DFT results

(111) crystal plane of beta-phase PbF2, as a surface, reaction Pb* + 2 F* + 2 HI(g) → Pb vacancy + PbI2(g) + 2 HF(g) at a top Pb atom (originally bonded to 7 F), surface area of 1.35 nm² per cell; ωB97M-V//r2SCAN+rVV10 (remark: r2SCAN+rVV10 missed its lab check on which materials etch; may include a rearrangement of the surface; the vacancy's form may be peculiar to r2SCAN+rVV10); net reaction energy per atom removed: 1.54 eV
hafnon (hafnium silicate), B_Si, overall spin moment 2 μB when the defect charge is +1, 1 μB when it is 0; DFT (r2SCAN) (remark: the same atoms are lower as another defect; one charge would lose its carrier to a band; from an extrapolated curve; such values missed their lab check); ΔE_rel at q = +1, initial geometry q = 0: 0.65 eV; dimensionless Huang–Rhys coupling constant S for the defect relaxing in charge state +1 from its charge 0 geometry: 19